TiIr2Ga [#123]; r²SCAN; in-plane ρλ product: 12.59 10⁻¹⁶ Ω m²; ρλ figure of merit for c-axis transport: 8.414 10⁻¹⁶ Ω m²
BaAg2Zn [#166]; r²SCAN; in-plane ρλ product: 12.51 10⁻¹⁶ Ω m²; ρλ figure of merit for c-axis transport: 28.58 10⁻¹⁶ Ω m²
RhIr2 [#139], at the lattice parameters of RhCu2; GGA-PBEsol; in-plane ρλ product: 3.376 10⁻¹⁶ Ω m²; ρλ figure of merit for c-axis transport: 4.406 10⁻¹⁶ Ω m²
Ag2Cu [I4/mmm]; r²SCAN; in-plane ρλ product: 8.175 10⁻¹⁶ Ω m²; ρλ figure of merit for c-axis transport: 8.650 10⁻¹⁶ Ω m²
IrNiCu2 [#99]; r²SCAN; in-plane ρλ product: 6.304 10⁻¹⁶ Ω m²; ρλ figure of merit for c-axis transport: 14.38 10⁻¹⁶ Ω m²
TaZn [#123]; GGA-PBEsol; in-plane ρλ product: 8.081 10⁻¹⁶ Ω m²; ρλ figure of merit for c-axis transport: 21.89 10⁻¹⁶ Ω m²; Poisson's ratio (Voigt–Reuss–Hill average): 0.302; polycrystalline P-wave velocity: 4.588 km/s; isotropic aggregate V_S: 2.443 km/s; θ_D from the mean sound velocity: 326.1 K
MoNiAl2 [#99]; r²SCAN; in-plane ρλ product: 10.27 10⁻¹⁶ Ω m²; ρλ figure of merit for c-axis transport: 16.68 10⁻¹⁶ Ω m²
Pt2As [I4/mmm]; GGA-PBEsol; in-plane ρλ product: 28.48 10⁻¹⁶ Ω m²; ρλ figure of merit for c-axis transport: 6.988 10⁻¹⁶ Ω m²
NbVN2 [#156], at the lattice parameters of NbAlN2; GGA-PBEsol; in-plane ρλ product: 14.65 10⁻¹⁶ Ω m²; ρλ figure of merit for c-axis transport: 10.47 10⁻¹⁶ Ω m²
Cu4BP [P4/mmm]; GGA-PBEsol; in-plane ρλ product: 6.555 10⁻¹⁶ Ω m²; ρλ figure of merit for c-axis transport: 7.782 10⁻¹⁶ Ω m²; Poisson's ratio (Voigt–Reuss–Hill average): 0.324; polycrystalline P-wave velocity: 5.904 km/s; isotropic aggregate V_S: 3.014 km/s; θ_D from the mean sound velocity: 442.7 K
CaF2-type CoSi2, ε_biax = +2% in the (111) plane; r²SCAN+rVV10; in-plane ρλ product: 9.616 10⁻¹⁶ Ω m²; ρλ figure of merit for c-axis transport: 9.252 10⁻¹⁶ Ω m²; energy difference ΔE with respect to the unstrained lattice: 11.51 meV/atom; avg. in-plane stress (+ = tension): 7.144 GPa
YAlGa [#187], at the lattice parameters of YAlSi; GAM (remark: doubtful: it relaxed to a cell whose proportions differ from the given one's by over 8%); in-plane ρλ product: 16.82 10⁻¹⁶ Ω m²; ρλ figure of merit for c-axis transport: 10.58 10⁻¹⁶ Ω m²
Mo2Ga [#139]; r²SCAN; in-plane ρλ product: 9.736 10⁻¹⁶ Ω m²; ρλ figure of merit for c-axis transport: 8.475 10⁻¹⁶ Ω m²
Pt2CuIn [I4/mmm]; r²SCAN; in-plane ρλ product: 12.58 10⁻¹⁶ Ω m²; ρλ figure of merit for c-axis transport: 8.005 10⁻¹⁶ Ω m²
LaNiSi2 [#166], at the lattice parameters of SrNiSi2; r²SCAN+rVV10; in-plane ρλ product: 14.25 10⁻¹⁶ Ω m²; ρλ figure of merit for c-axis transport: 18.84 10⁻¹⁶ Ω m²
Nb2AlSb3 [#115]; GGA-PBEsol; in-plane ρλ product: 47.43 10⁻¹⁶ Ω m²; ρλ figure of merit for c-axis transport: 61.05 10⁻¹⁶ Ω m²; Poisson's ratio (Voigt–Reuss–Hill average): 0.224; polycrystalline P-wave velocity: 5.482 km/s; isotropic aggregate V_S: 3.271 km/s; θ_D from the mean sound velocity: 397.2 K
W2RuN [#187]; r²SCAN+rVV10; in-plane ρλ product: 10.55 10⁻¹⁶ Ω m²; ρλ figure of merit for c-axis transport: 11.81 10⁻¹⁶ Ω m²
LaCu2Ga3 [P6/mmm]; GGA-PBEsol; in-plane ρλ product: 13.68 10⁻¹⁶ Ω m²; ρλ figure of merit for c-axis transport: 15.83 10⁻¹⁶ Ω m²; Poisson's ratio (Voigt–Reuss–Hill average): 0.267; polycrystalline P-wave velocity: 4.716 km/s; isotropic aggregate V_S: 2.660 km/s; θ_D from the mean sound velocity: 343.3 K
Sc2HfInC [#123]; GGA-PBEsol; in-plane ρλ product: 22.91 10⁻¹⁶ Ω m²; ρλ figure of merit for c-axis transport: 17.71 10⁻¹⁶ Ω m²; Poisson's ratio (Voigt–Reuss–Hill average): 0.189; polycrystalline P-wave velocity: 5.840 km/s; isotropic aggregate V_S: 3.616 km/s; θ_D from the mean sound velocity: 452.9 K
Ti3Si [#139]; GGA-PBEsol; in-plane ρλ product: 11.25 10⁻¹⁶ Ω m²; ρλ figure of merit for c-axis transport: 14.49 10⁻¹⁶ Ω m²
Ca2AgY [P4mm], on the lattice of Ca2MgY; GGA-PBEsol; in-plane ρλ product: 24.28 10⁻¹⁶ Ω m²
ScSb [#194], P = 1 GPa; r²SCAN; in-plane ρλ product: 48.55 10⁻¹⁶ Ω m²; ρλ figure of merit for c-axis transport: 71.44 10⁻¹⁶ Ω m²
Mo2Si [#139]; GGA-PBEsol; in-plane ρλ product: 10.12 10⁻¹⁶ Ω m²; ρλ figure of merit for c-axis transport: 10.64 10⁻¹⁶ Ω m²
BaZn2Al3 [#191]; GGA-PBEsol; in-plane ρλ product: 12.06 10⁻¹⁶ Ω m²; ρλ figure of merit for c-axis transport: 11.79 10⁻¹⁶ Ω m²; Poisson's ratio (Voigt–Reuss–Hill average): 0.235; polycrystalline P-wave velocity: 4.848 km/s; isotropic aggregate V_S: 2.852 km/s; θ_D from the mean sound velocity: 345.2 K
V2Sn [I4/mmm]; GGA-PBEsol; in-plane ρλ product: 13.01 10⁻¹⁶ Ω m²; ρλ figure of merit for c-axis transport: 12.12 10⁻¹⁶ Ω m²
BaSrCuGe [R3m]; r²SCAN; in-plane ρλ product: 22.01 10⁻¹⁶ Ω m²; ρλ figure of merit for c-axis transport: 97.97 10⁻¹⁶ Ω m²
MgZrCd [#129]; GGA-PBEsol; in-plane ρλ product: 11.86 10⁻¹⁶ Ω m²; ρλ figure of merit for c-axis transport: 25.78 10⁻¹⁶ Ω m²; Poisson's ratio (Voigt–Reuss–Hill average): 0.274; polycrystalline P-wave velocity: 4.389 km/s; isotropic aggregate V_S: 2.450 km/s; θ_D from the mean sound velocity: 293.8 K
ZrAgCd2 [#123]; r²SCAN; in-plane ρλ product: 8.590 10⁻¹⁶ Ω m²; ρλ figure of merit for c-axis transport: 13.74 10⁻¹⁶ Ω m²
IrAu3 [#139]; SOGGA; in-plane ρλ product: 9.127 10⁻¹⁶ Ω m²; ρλ figure of merit for c-axis transport: 10.83 10⁻¹⁶ Ω m²
VCu2 [#191]; r²SCAN; in-plane ρλ product: 36.73 10⁻¹⁶ Ω m²; ρλ figure of merit for c-axis transport: 8.118 10⁻¹⁶ Ω m²
AgPdGa [P-6m2]; r²SCAN; in-plane ρλ product: 8.565 10⁻¹⁶ Ω m²; ρλ figure of merit for c-axis transport: 11.37 10⁻¹⁶ Ω m²
LaScCu2 [#123], at the lattice parameters of LaScZn2; GGA-PBEsol; in-plane ρλ product: 9.587 10⁻¹⁶ Ω m²; ρλ figure of merit for c-axis transport: 14.36 10⁻¹⁶ Ω m²